Computed values

the second intermediate in the aqueous cleavage of the Al-O bond of Al(OH)2(H2O)-OSi(OH)3 (a cluster model of a silicate of Al) by HCl, 3 further explicit waters, etchant at 1 mol/L, its parts already together, a path on which the metal first binds the new group; at this point: with the bond whole and a new group other than water on the metal by B3LYP-D4/C-PCM => Al-O distance (bond to the leaving group) 2.016 Å, Al-Cl distance (new bond) 2.324 Å, angle between the new bond and the bond to the leaving group 174 degrees
reaction intermediate of Hf(CH3O)4 + Al(CH3)3 → Hf(CH3O)3(CH3) + Al(CH3O)(CH3)2 (ligand exchange, gas phase), spin multiplicity 1, containing both the breaking and the forming bonds by ωB97X-D3(BJ) => Al-O distance (bond that the reaction forms) 1.86 Å, Al-O Mayer bond order (bond that the reaction forms) 0.53
gas-phase reaction Al(CH3CH(CH3)O)(CH3)2 + SiH3OH → Al(OSiH3)(CH3)2 + CH3CH(CH3)OH, second reactant: a molecular model of a lone silanol, in its smallest model; surface modeled: silica by ωB97X-D3(BJ) => Al-O distance (new bond in the first product) 1.70 Å, Al-O Mayer bond order (new bond in the first product) 1.10, Hirshfeld charge on the Al in the first product 0.65 e, H-O distance (new bond in the second product) 0.96 Å, H-O Mayer bond order (new bond in the second product) 0.98
gas-phase reaction Al(CH3CH(CH3)O)(CH3)2 + B(OH)(OSiH3)2 → Al(OB(OSiH3)2)(CH3CH(CH3)O)(CH3) + CH4, second reactant: a molecular model of boron's hydroxyl; surface modeled: silica by ωB97X-D3(BJ) (remark: the new group bends back onto the metal, which a surface may not allow) => Al-O distance (new bond in the first product) 1.81 Å, Al-O Mayer bond order (new bond in the first product) 0.84, Hirshfeld charge on the Al in the first product 0.58 e
protolysis reaction Al(CH3)3(g) + CH3CH(CH3)OH(g) → Al(CH3CH(CH3)O)(CH3)2(g) + CH4(g) by ωB97X-D3(BJ) => Al-O distance (new bond in the first product) 1.70 Å, Al-O Mayer bond order (new bond in the first product) 1.14, Hirshfeld charge on the Al in the first product 0.61 e, H-C distance (new bond in the second product) 1.10 Å, H-C Mayer bond order (new bond in the second product) 1.00
the first transition state in the aqueous cleavage of the Al-O bond of Al(OH)2(H2O)-OSi(OH)3 (a cluster model of a silicate of Al) by two HF, 3 further explicit waters, etchant at 1 mol/L, its parts already together, a path on which the metal first binds the new group; at this point: Al-F forms and H transfer by B3LYP-D4/C-PCM => Al-O distance (bond to the leaving group) 1.725 Å, magnitude of the imaginary frequency 81 cm-1, Al-F distance (forming bond) 2.614 Å, angle between the forming bond and the bond to the leaving group 82 degrees
reactant complex of the gas-phase reaction Al(CH3CH(CH3)O)(CH3)2 + Si(OCH3)(OSiH3)3 → Al(OSi(OSiH3)3)(CH3)2 + CH3CH(CH3)OCH3, singlet; second reactant: a molecular model of a methoxy group; surface modeled: silica by ωB97X-D3(BJ) => Al-O distance (bond that the reaction breaks) 1.77 Å, Al-O Mayer bond order (bond that the reaction breaks) 0.84, C-O distance (bond that the reaction breaks) 1.44 Å, C-O Mayer bond order (bond that the reaction breaks) 0.82, Al-O distance (bond that the reaction forms) 1.96 Å, Al-O Mayer bond order (bond that the reaction forms) 0.45
transition state of the gas-phase ligand exchange Ir(acac)(CO)2 + AlCl3 → IrCl(CO)2 + Al(acac)Cl2, singlet path, step 2 of 2; acac: acetylacetonate by ωB97X-D3(BJ) => Al-O distance (bond that the reaction forms) 1.83 Å, Al-O Mayer bond order (bond that the reaction forms) 1.40
gaseous Al(hfac)⁻, doublet, anion of: (hexafluoroacetylacetonato)aluminium by ωB97X-D3(BJ) => Al-O distance (center to ligand) 1.844 Å, O-Al-O angle 94 degrees
reactant complex of the gas-phase ligand exchange Cu(acac)2 + AlCl3 → Cu(acac)Cl + Al(acac)Cl2, doublet; acac: acetylacetonate by ωB97X-D3(BJ) => Al-O distance (bond that the reaction forms) 1.83 Å, Al-O Mayer bond order (bond that the reaction forms) 0.63
gaseous Al(OH)3 by PBE0-D3(BJ) => Al-O distance (centre to ligand) 1.688 Å, intrinsic atomic orbital charge on the central Al 1.53 e, Bader charge on the central Al 2.52 e
gas-phase protolysis Al(CH3CH(CH3)O)(CH3)2 + HI → Al(CH3)2I + CH3CH(CH3)OH by ωB97X-D3(BJ) => Al-O distance (reacting bond in the first reactant) 1.70 Å, Al-O Mayer bond order (reacting bond in the first reactant) 1.14, Hirshfeld charge on the Al in the first reactant 0.61 e, H-I distance (reacting bond in the second reactant) 1.61 Å, H-I Mayer bond order (reacting bond in the second reactant) 0.99
the gas-phase reaction Al(CH3CH(CH3)O)(CH3)2 + HOSiH2OSiH2OH → Al(OSiH2OSiH2OH)(CH3CH(CH3)O)(CH3) + CH4, second reactant: a molecular model of a pair of neighbouring silanols; surface modeled: silica by ωB97X-D3(BJ) (remark: the new group bends back onto the metal, which a surface may not allow) => Al-O distance (new bond in the first product) 1.74 Å, Al-O Mayer bond order (new bond in the first product) 0.99, Hirshfeld charge on the Al in the first product 0.53 e
intermediate of the gas-phase reaction Al(CH3CH(CH3)O)(CH3)2 + Si(NH2)4 → Al(CH3)2(NH2) + Si(NH2)3(OCH(CH3)2), singlet, with both the old and the new bonds; second reactant: a molecular model of an amino group; surface modeled: silicon nitride by ωB97X-D3(BJ) => Al-O distance (bond that the reaction breaks) 1.86 Å, Al-O Mayer bond order (bond that the reaction breaks) 0.58, Si-N distance (bond that the reaction breaks) 2.03 Å, Si-N Mayer bond order (bond that the reaction breaks) 0.70, Al-N distance (bond that the reaction forms) 1.91 Å, Al-N Mayer bond order (bond that the reaction forms) 0.72
TS2 for Al–O bond cleavage in AlF2(H2O)-OAl(OH)2(H2O) (Al2O3 cluster model) by aqueous HF2⁻, 3 further explicit waters, etchant at 1 mol/L, a path on which the metal first binds the new group; at this point: Al-F forms and H transfer by B3LYP-D4/C-PCM => Al-O distance (bond to the leaving group) 1.906 Å, magnitude of the imaginary frequency 74 cm-1, Al-F distance (forming bond) 2.845 Å, angle between the forming bond and the bond to the leaving group 84 degrees
the transition state of the gas-phase ligand exchange Ir(hfac)(CO)2 + AlH3 → IrH(CO)2 + AlH2(hfac), singlet path, step 2 of 2; hfac: hexafluoroacetylacetonate by ωB97X-D3(BJ) => Al-O distance (bond that the reaction forms) 1.88 Å, Al-O Mayer bond order (bond that the reaction forms) 0.77
first intermediate in the aqueous cleavage of the Al-O bond of Al(OH)2(H2O)-OAl(OH)2(H2O) (a cluster model of Al2O3) by H2O2 (keeping its O-O bond), 3 further explicit waters, etchant at 1 mol/L, a path on which the metal first binds the new group; at this point: with the bond whole and a new group other than water on the metal by B3LYP-D4/C-PCM => Al-O distance (bond to the leaving group) 1.823 Å
the first intermediate in the aqueous cleavage of the Al-O bond of Al(OH)2(H2O)-OSi(OH)3 (a cluster model of a silicate of Al) by H2O2 (keeping its O-O bond), 3 further explicit waters, etchant at 1 mol/L, a path on which the metal first binds the new group; at this point: with the bond whole and a new group other than water on the metal by B3LYP-D4/C-PCM => Al-O distance (bond to the leaving group) 1.750 Å
transition state of the gas-phase ligand exchange Ir(acac)(CO)2 + AlH3 → IrH(CO)2 + AlH2(acac), singlet path, step 1 of 2; acac: acetylacetonate by ωB97X-D3(BJ) => Al-O distance (bond that the reaction forms) 1.89 Å, Al-O Mayer bond order (bond that the reaction forms) 0.55
the third transition state in the aqueous cleavage of the Al-O bond of Al(OH)2(H2O)-OSi(OH)3 (a cluster model of a silicate of Al) by HF2⁻, 3 further explicit waters, etchant at 1 mol/L, a path on which the metal first binds the new group; at this point: 3 H transfers by B3LYP-D4/C-PCM => Al-O distance (bond to the leaving group) 1.893 Å, magnitude of the imaginary frequency 488 cm-1
gaseous Al(O2CH)2⁺, singlet, cation of: bis(formato)aluminium by ωB97X-D3(BJ) => Al-O distance (center to ligand) 1.825 Å, smallest O-Al-O angle 73 degrees, largest O-Al-O angle 131 degrees
first intermediate in the aqueous cleavage of the Al-O bond of Al(OH)2(H2O)-OSi(OH)3 (a cluster model of a silicate of Al) by acetic acid, 3 further explicit waters, etchant at 1 mol/L, a path on which the metal first binds the new group; at this point: with the bond whole and a new group other than water on the metal by B3LYP-D4/C-PCM => Al-O distance (bond to the leaving group) 1.757 Å
the gas-phase ligand exchange Al(CH3CH(CH3)O)(CH3)2 + Si2H6 → AlH(CH3)2 + CH3CH(CH3)OSiH2SiH3 by ωB97X-D3(BJ) => Al-O distance (reacting bond in the first reactant) 1.70 Å, Al-O Mayer bond order (reacting bond in the first reactant) 1.14, Hirshfeld charge on the Al in the first reactant 0.61 e, Si-H distance (reacting bond in the second reactant) 1.49 Å, Si-H Mayer bond order (reacting bond in the second reactant) 0.95, Hirshfeld charge on the Si at the reaction site in the second reactant 0.2 e
gaseous Al(OSiH3)⁺, doublet, cation of: (siloxo)aluminium by ωB97X-D3(BJ) => Al-O distance 1.612 Å